Crystal & Symmetry & Case & Theory & Remark & Result \\
\hline
orthorhombic ordered In$_{0.25}$Ga$_{0.25}$Al$_{0.5}$As$_{0.5}$Sb$_{0.5}$ & Fmm2 & - & PBEsol & - & volume 27.0 Å³/atom \\
hexagonal Th$_2$Co$_3$Au & P-6m2 & - & r²SCAN & - & density of states within about 0.4 eV of the Fermi level 0.990 states/eV per atom; spin polarisation near the Fermi level -36.49 %; largest spin moment on one atom 1.704 μB \\
willemite-II silicon nitride & I-43d & point defect V$_\text{N}^{0}$, 28-atom cell & PBEsol & - & net spin moment of the cell 0.999 μB; largest spin moment on one atom 0.092 μB \\
Ta2O5 & Pbam & Ti substituting for Ta, 1 in 8 & PBEsol+U & doubtful & net spin moment of the cell 0.114 μB; largest spin moment on one atom 0.022 μB \\
monoclinic Al$_6$PAs$_5$ & Cm & point defect V$_\text{As}^{0}$ (site 3 of 5), 24-atom cell & LDA & - & mean outward shift of the defect site's first shell of neighbours -0.185 Å; largest shift of a host atom 0.510 Å \\
TaNb5O15 & P1 & - & MACE-MPA-0 (machine-learned potential) & - & shear modulus (Hill average) 40.04 GPa; Young's modulus (Hill average) 103.8 GPa; highest zone-centre vibration of the computed cell 872.8 cm⁻¹; energy of mixing from Ta2O5 and Nb2O5 in the Cm structure -4.118 meV/atom; Poisson's ratio (Hill average) 0.296; longitudinal speed of sound in a polycrystal 5.164 km/s \\
MoSe2 & P21/m & sheet, 2 layers & SevenNet-0+D3(BJ) (machine-learned potential) & doubtful & cleavage energy 0.54 J/m2 \\
cubic rhodium metal & Fm-3m & (111) surface plane, 6.5 Å film & r²SCAN & - & density of states within about 0.2 eV of the Fermi level 1.527 states/eV per atom \\
C49 hafnium disilicide & Cmcm & - & PW91 & doubtful: it includes the strain energy of another functional's geometry & energy of formation -0.55 eV/atom \\
gallium(II) sulfide & - & point defect Ga$_\text{S}^{0}$ in a sheet, 36-atom cell & PBE & doubtful & net spin moment of the cell 1 μB \\
MoCoSi & - & (110) film, about 8 Å thick (on the ordered crystal's own axes) & PBE & - & ionization energy 4.74 eV \\
monoclinic Bi$_2$Sb$_2$SeTe$_5$ & Pm & - & SevenNet-l3i5+D3(BJ) (machine-learned potential) & - & bulk modulus 36 GPa \\
orthorhombic GeTiO$_4$ & Cmmm & (100) surface plane, 6.5 Å film & rigid-ion Morse (force field) & - & surface energy 1.71 J/m2 \\
orthorhombic MgCoGeO$_4$ & Imma & point defect Sn$_\text{Ge}$, 1 in 4 & PBEsol & - & calculated widest gap near the Fermi level 0.738 eV; calculated gap between filled and empty levels 0.453 eV \\
tetragonal LaYO$_2$H$_2$ & P4/nmm & - & vdW-DF-cx & doubtful: it includes the strain energy of another functional's geometry & energy of mixing from LaOH and YOH in the P4/nmm structure 21.72 meV/atom \\
tetragonal SnGeO$_4$ & P-42$_1$m & - & PBEsol & - & lattice constant a 4.600 Å; lattice constant c 6.111 Å; density 6.559 g/cm³; mean distance to the nearest neighbour 1.927 Å; shortest distance between two atoms 1.903 Å \\
monoclinic Cs$_4$HfZrI$_8$Br$_4$ & C2/m & - & PET-OMat-S+D3(BJ) (machine-learned potential) & - & highest zone-centre vibration of the computed cell 230.8 cm⁻¹; energy of mixing from Cs4HfZrI12 and Cs4HfZrBr12 in the R-3m structure 4.261 meV/atom \\
trigonal MnFe$_5$ & P-3m1 & point defect Cr$_\text{Fe}$ (next to 6 Fe and 2 Mn), 20% Cr & LDA & doubtful & density of states within about 0.4 eV of the Fermi level 1.113 states/eV per atom; spin polarisation near the Fermi level 7.43 %; net spin moment of the cell 8.233 μB; largest spin moment on one atom 1.969 μB \\
trigonal Zr$_6$MnTe$_2$ & P31m & point defect Mn$_\text{Zr}^{0}$ (13-fold site), 27-atom cell, from the pure elements & PBE & - & defect formation energy 1.49 eV \\
BN & P-6m2 & - & GLLB-SC & doubtful & hole mass (harmonic mean over directions) 1.636 m_e \\
orthorhombic VMoB$_4$ & Pmmm & point defect v$_\text{V}^{0}$, 24-atom cell, from the pure elements & LDA & doubtful: it includes the strain energy of another functional's geometry & defect formation energy 1.96 eV \\
rhombohedral Ti$_5$Co & R-3m & - & PET-OMat-S (machine-learned potential) & - & elastic Debye temperature 433.9 K \\
monoclinic Sc$_2$AlN$_3$ & C2/m & - & PBEsol & - & hole mass (harmonic mean over directions) 0.306 m_e \\
tetragonal Sr$_2$ZrTiO$_6$ & I4/m & (100) surface plane, 11.2 Å film & SevenNet-0+D3(BJ) (machine-learned potential) & - & surface energy 1.28 J/m2 \\